Within r²SCAN shifted to the HSE06 gap, cubic double perovskite Sr2CdWO6 [Fm-3m] is found to have a direct optical absorption onset E_onset at 10 μm⁻¹ of 4.78 eV, a linear absorption coefficient (direct transitions, 589 nm) of 0.00 per μm and an ideal solar cell efficiency for a 0.5 μm thick absorber with direct absorption only of 0.0 %.
Li₃Pb₂US₆ [C2/m] was studied in DFT (r2SCAN), where its formation energy equals -1.27 eV atom⁻¹.
Ra3Fe2CmO9 [P-3m1] was studied in r²SCAN+U, where its formation energy equals -2.41 eV atom⁻¹.
Within DFT (r2SCAN), PaHg [P6̄m2] is found to have a plasma frequency ωp of 5.66 eV, an RMS Fermi velocity of 4.51 ×10⁵ m/s, a resistivity–mean free path product (ρλ) of 7.66 ×10⁻¹⁶ Ω m², a minimum plasma energy ħω_p of 4.17 eV, a max. plasma freq. of 6.28 eV and a ρλ along the most favorable axis of 6.52 ×10⁻¹⁶ Ω m².